Calculated properties

Calculations on a trigonal Zr₂TaSiC₄(11-20) slab (P3m1) (5.1 Å film) with BEEF-vdW yield an electronic density of states near the Fermi level (within about 0.2 eV) of 0.371 states/eV per atom. With DFT-r2SCAN, we obtain for a hexagonal Zr₃CoNi₂Al₃(10-10) slab (P-62m) (17.6 Å film) an electronic density of states near the Fermi level (within about 0.2 eV) of 0.715 states/eV per atom. Calculations on a tetragonal PtCu₂Al(100) slab (I-4m2) (7.5 Å film) with v2-sregTM yield an electronic density of states near the Fermi level (within about 0.2 eV) of 0.378 states/eV per atom. With TM, we obtain for the (110) surface of RhNi2Al3 (P4/mmm) (12.3 Å film) an electronic density of states near the Fermi level (within about 0.2 eV) of 0.481 states/eV per atom. Calculations on a tetragonal MgPtIn₄(100) slab (I4/mcm) (6.9 Å film) with DFT-r2SCAN (remark: doubtful) yield an electronic density of states near the Fermi level (within about 0.2 eV) of 0.436 states/eV per atom. With vdW-DF-cx, we obtain for cubic ScHfIrCu (F-43m) an electronic density of states near the Fermi level (within about 0.2 eV) of 0.693 states/eV per atom and an average electron speed at the Fermi level of 3.958 10⁵ m/s. Calculations on the (110) surface of MgIrRhAl (F-43m) (8.5 Å film) with DFT-PBEsol (remark: doubtful) yield an electronic density of states near the Fermi level (within about 0.2 eV) of 0.613 states/eV per atom. Calculations on the (100) surface of Zr3SiN (Cmcm) (3.4 Å film) with DFT-HSE06 yield an electronic density of states near the Fermi level (within about 0.2 eV) of 0.662 states/eV per atom. Calculations on a tetragonal MnCo₄(101) slab (I4/m) (8.7 Å film) with DFT-PBEsol yield an electronic density of states near the Fermi level (within about 0.2 eV) of 1.539 states/eV per atom, a DOS spin polarization near EF of -11.50 % and a max. atomic spin moment ms of 2.572 μB. Calculations on an orthorhombic Sc₂GaTe(110) slab (Cmcm) (8.0 Å film) with DFT-r2SCAN yield an electronic density of states near the Fermi level (within about 0.2 eV) of 0.876 states/eV per atom. With DFT-HSE06, we obtain for the (100) surface of Ti3Zn2Ga (Cmmm) (5.9 Å film) an electronic density of states near the Fermi level (within about 0.2 eV) of 0.654 states/eV per atom. Calculations on tetragonal MnAu₃ (I4/mmm) with DFT-PBEsol yield an electronic density of states near the Fermi level (within about 0.2 eV) of 0.402 states/eV per atom, an average electron speed at the Fermi level of 6.995 10⁵ m/s, a DOS spin polarization near EF of -25.58 %, an isotropic shear modulus μ (Hill approximation) of 33.80 GPa, a Young's modulus E in the Hill approximation of 94.69 GPa and a second-order elastic constant C11 of 185.9 GPa. Calculations on the (11-20) surface of Sc2SiSe (R-3m) (5.7 Å film) with vdW-DF2 yield an electronic density of states near the Fermi level (within about 0.2 eV) of 0.871 states/eV per atom. Calculations on hexagonal VB₂ with DFT (LDA) yield an electronic density of states near the Fermi level (within about 0.2 eV) of 0.410 states/eV per atom and an average electron speed at the Fermi level of 4.845 10⁵ m/s. Calculations on orthorhombic V₃AsN (Cmcm) with vdW-DF3-opt1 yield an electronic density of states near the Fermi level (within about 0.2 eV) of 0.904 states/eV per atom. With r²SCAN+SOC, we obtain for the (100) surface of SrPd2Au4 (I4/mmm) (3.5 Å film) an electronic density of states near the Fermi level (within about 0.2 eV) of 0.650 states/eV per atom.